DFT results

When PtGaGe (space group F-43m) is calculated with MS-PBEl, the near-Fermi-level density of states (DOS, window half-width ≈ 0.4 eV) is 0.307 states/eV per atom.
When IrAl₂ (space group Immm) is calculated with MACE-MPA-0 (machine-learned potential), the atomic volume is 14.2 A^3/atom.
We ran hybrid DFT (HSE06) on KBrF (space group I4/mmm) and found that its atomic volume is 24.7 A^3/atom.
When LaMn₂Si₂ (space group I4/mmm) is calculated with PET-OMat-S (machine-learned potential), the minimum optical phonon frequency ω_min at the Γ point (imaginary modes negative) is 145.8 cm-1.
We ran hybrid DFT (HSE06) on Cu₂ZnBr₄ (space group P-42m) and found that its a-axis length is 5.762 angstrom, its unit-cell edge length c is 5.561 angstrom, its crystal density is 4.606 g cm⁻³ and its average nearest-neighbour interatomic distance is 2.453 angstrom.
When Li₂MgSnS₄ (space group P2/m) (cell parameters taken from Li₂MgSnSe₄) is calculated with r2SCAN+SOC, the theoretical minimum direct energy gap is 1.246 eV.
When MgZnSeS (space group I4₁md) is calculated with PET-MAD-S 1.6 (machine-learned potential), the formation energy per atom is -1.08 eV/atom.
We ran SevenNet-0 (machine-learned potential) on TiMoGe₄ (space group C2/m) and found that its atomic volume is 16.0 A^3/atom.
When SrCaSn₂O₆ (space group Imm2) is calculated with DFT (PBEsol), the average electron effective mass is 0.36 m_e.
We ran hybrid DFT (HSE06) on Ti2CSi (space group P63/mmc) (+1.5% biaxial strain in the (0001) plane) (remark: doubtful) and found that its near-Fermi-level density of states (DOS, window half-width ≈ 0.2 eV) is 0.284 states/eV per atom.
When Ga2NP (space group R3m) is calculated with hybrid DFT (HSE06), the formation energy per atom is -0.25 eV/atom.
We ran DFT (PBEsol) on Ba2ZrPdO6 (space group Fm-3m) and found that its polycrystalline shear modulus in the Voigt-Reuss-Hill approximation is 96.61 GPa, its Hill Young's modulus EH is 243.0 GPa, its c11 is 328.9 GPa, its c12 is 86.03 GPa, its c44 is 82.86 GPa and its Poisson's ratio νH in the Hill approximation is 0.258.
When MnHgCl2 (space group C2/m) is calculated with TASK (remark: doubtful), the average electron effective mass is 2.37 m_e.
We ran TASK on Ba₅Sb₂OS (space group P4/mmm) and found that its directional harmonic mean hole mass ⟨1/mh*⟩⁻¹ is 0.374 m_e.
We ran DFT (PBEsol) on CsCl-type TiRu and found that its highest Γ-point phonon frequency of the simulation cell is 296.2 cm-1, its Poisson's ratio νH in the Hill approximation is 0.288, its polycrystalline longitudinal sound velocity is 6.662 km/s, its speed of sound (shear waves, polycrystal) is 3.637 km/s and its elastic Debye temperature θD is 499.6 K.
When Cd5SSe3Te (space group R3m) (at 4 GPa) is calculated with DFT (r2SCAN), the minimum optical phonon frequency ω_min at the Γ point (imaginary modes negative) is 16.01 cm-1.
We ran DFT (r2SCAN) on Co₂HfSi₂ (space group I4/mmm) (remark: without LO-TO splitting) and found that its maximum zone-center phonon frequency (no LO-TO splitting) is 536 cm-1.
We ran DFT (PBEsol) on CaHN (space group Pnma) (on the lattice of SrHN) and found that its theoretical minimum direct energy gap is 1.805 eV.
When Ta₂GaC MAX phase ((0001) plane strained biaxially by -2.4%) is calculated with DFT (r2SCAN), the atomic volume is 13.8 A^3/atom.
We ran vdW-DF-C09 on Ca₃SeC₃ (space group Cmmm) (remark: without LO-TO splitting) and found that its maximum zone-center phonon frequency (no LO-TO splitting) is 1675 cm-1.
We ran DFT (r2SCAN) on PbCdSe₂ (space group R-3m) and found that its directional harmonic mean hole mass ⟨1/mh*⟩⁻¹ is 0.489 m_e.
When AuInSe₂ (space group R-3m) is calculated with hybrid DFT (HSE06), the formation energy per atom is -0.42 eV/atom.
When CaGaPO (space group P3m1) is calculated with PBEsol+D3, the theoretical minimum direct energy gap is 2.281 eV.
We ran r2SCAN+D3(BJ) on TaWS₃Te (space group P3m1) (uniaxial strain ε = +3% along [1-100]) and found that its atomic volume is 20.7 A^3/atom.